DFT results

| crystal | system | theory | result |
|---|---|---|---|
| Int2 of Si-O bond breaking in SiF₃-OSi(OH)₃ by F⁻ in aqueous solution (cluster model of SiO₂) | 1 further explicit water, etchant at 1 mol/L, associative path; at this point: adduct | B3LYP-D4/C-PCM | Si-O distance (bond to the leaving group) 1.733 Å |
| first intermediate of Si–O bond scission in Si(OH)₃-OSi(OH)₃ (SiO₂ cluster model) by HF in water | 6 further explicit waters, etchant at 1 mol/L, associative path; at this point: adduct | B3LYP-D4/C-PCM | Si-O distance (bond to the leaving group) 1.648 Å; Si-F distance (new bond) 1.824 Å; angle between the new bond and the bond to the leaving group 90 degrees |
| first transition state in the aqueous cleavage of the Si-O bond of Si(OH)-O at a corner of the cube Si8O12, whose other corners bear H (a cluster model of SiO2) by HF | 3 further explicit waters, etchant at 1 mol/L, associative path; at this point: Si-F forms and H transfer | B3LYP-D4/C-PCM | Si-O distance (bond to the leaving group) 1.704 Å; magnitude of the imaginary frequency 203 cm-1; Si-F distance (forming bond) 1.904 Å; angle between the forming bond and the bond to the leaving group 177 degrees |
| first transition state in the aqueous cleavage of the Si-O bond of Si(OH)3-OB(OH)2 (a cluster model of borosilicate glass) by H3PO4 with H3O⁺ | 3 further explicit waters, etchant at 1 mol/L, its parts already together, associative path; at this point: Si-O forms | B3LYP-D4/C-PCM | Si-O distance (bond to the leaving group) 1.675 Å; magnitude of the imaginary frequency 133 cm-1; Si-O distance (forming bond) 2.348 Å; angle between the forming bond and the bond to the leaving group 177 degrees |